La2AuZn3Ge4 (P-4m2) by r²SCAN => average partial charge on lanthanum by Bader partitioning 1.56 e, average partial charge on gold by Bader partitioning -0.87 e, average partial charge on zinc by Bader partitioning 0.07 e, average partial charge on germanium by Bader partitioning -0.62 e
La2CuO4 (Cmce) by r2SCAN+U => average partial charge on lanthanum by Bader partitioning 2.11 e, average partial charge on copper by Bader partitioning 1.15 e, average partial charge on oxygen by Bader partitioning -1.34 e
Ag₅TeO₅ (C2/m) by r²SCAN => average partial charge on silver by Bader partitioning 0.50 e, average partial charge on tellurium by Bader partitioning 3.42 e, average partial charge on oxygen by Bader partitioning -1.18 e
AgTa₂O₆ (P4/mmm) by r²SCAN => average partial charge on silver by Bader partitioning 0.87 e, average partial charge on tantalum by Bader partitioning 3.09 e, average partial charge on oxygen by Bader partitioning -1.17 e
CmBO₃ (Pnma) by r²SCAN => ⟨q_Bader⟩(Cm) 2.23 e, average partial charge on boron by Bader partitioning 2.40 e, average partial charge on oxygen by Bader partitioning -1.54 e
Na₂AgNiBr₆ (P1) by r2SCAN+U+rVV10 => average partial charge on sodium by Bader partitioning 0.87 e, average partial charge on silver by Bader partitioning 0.66 e, average partial charge on nickel by Bader partitioning 1.01 e, average partial charge on bromine by Bader partitioning -0.57 e
Rb₃Cr₂NpSe₆ (C2/m) by r2SCAN+rVV10 => average partial charge on rubidium by Bader partitioning 0.77 e, average partial charge on chromium by Bader partitioning 1.28 e, average partial charge on neptunium by Bader partitioning 1.81 e, average partial charge on selenium by Bader partitioning -1.11 e
WNi₃Rh (P2₁/m) by r²SCAN => average partial charge on tungsten by Bader partitioning 0.91 e, average partial charge on nickel by Bader partitioning -0.18 e, average partial charge on rhodium by Bader partitioning -0.38 e
Ca₅ScAu₆ (Cmmm) by r²SCAN => average partial charge on calcium by Bader partitioning 1.38 e, average partial charge on scandium by Bader partitioning 1.64 e, average partial charge on gold by Bader partitioning -1.42 e
HfCu₈Au₃ (R3m) by r²SCAN => average partial charge on hafnium by Bader partitioning 1.79 e, average partial charge on copper by Bader partitioning -0.04 e, average partial charge on gold by Bader partitioning -0.50 e
YGaSn₂ (I4/mmm) by r²SCAN => average partial charge on yttrium by Bader partitioning 1.51 e, average partial charge on gallium by Bader partitioning -0.42 e, average partial charge on tin by Bader partitioning -0.55 e
Mg₅CuAg₄ (P4/mmm) by r²SCAN => average partial charge on magnesium by Bader partitioning 1.55 e, average partial charge on copper by Bader partitioning -1.61 e, average partial charge on silver by Bader partitioning -1.54 e